Computed values

compound	symmetry	system	functional	remark	result	experimental value
SrAg$_2$O$_2$	P-3m1	-	PBEsol	-	mean atomic volume 15.4 Å^3/atom	-
Hf$_2$Ge	I4/mcm	uniaxially strained by +0.5% along [110]	LDA	-	density of states within about 0.2 eV of the Fermi energy 0.396 states/eV per atom; strain energy 0.303 meV per atom; uniaxial stress σ (positive in tension) 1.096 GPa	-
KZnSH	R-3m	-	HSE06	-	calculated direct band gap 3.640 eV; reciprocal of the direction-averaged inverse hole effective mass 0.849 m0	-
SrIn$_2$I$_4$	C2/m	-0.8% biaxial strain parallel to (010)	rVV10	-	mean atomic volume 41.9 Å^3/atom	-
BaO	F-43m	-	r2SCAN	-	mean atomic volume 26.0 Å^3/atom	-
Cs$_2$KRbAu$_2$P$_2$	Pm	external pressure of 2 GPa	HSE06	-	longest P–X distance (X = first-shell neighbor) 2.397 Å; volume change -8.294 %	-
CaCu$_2$Se$_2$	P-3m1	-	PBEsol	-	mean atomic volume 18.9 Å^3/atom	-
BiNbO4	C2	-	HSE06	-	mass density 6.534 g/cm³; nearest-neighbor distance averaged over all atoms 1.928 Å; lattice constant a 6.034 Å; c 5.854 Å; β (conventional cell) 111.7 deg; average distance from the Nb site to its 4 nearest neighbors 1.894 Å	BiNbO4 (phase not stated): density = 7.297 g/cm³ (from XRD lattice parameters)
MoZrCrRu	P4mm	-	r2SCAN	-	lowest zone-center optical phonon frequency (negative if imaginary) 107.3 1/cm	-
Cu$_3$Sn	P6$_3$/mmc	+2% (0001) biaxial strain, out-of-plane dimension fixed	r2SCAN	-	nearest-neighbor distance averaged over all atoms 2.634 Å; shortest center-to-vertex distance in the Cu coordination polyhedron 2.593 Å; longest Cu–X distance (X = first-shell neighbor) 3.054 Å	-
MgMnNi4Au2N2	I4/mmm	(100) biaxial strain, ε = -2%	LDA	not the ground state	total magnetic moment per atom 0.35 μB/atom	-
LiBa2AgP2	P-6m2	-	PBEsol	doubtful	⟨ε$_∞$⟩ 11.27; n$_{avg}$ (long-wavelength limit, mean over directions) 3.357	-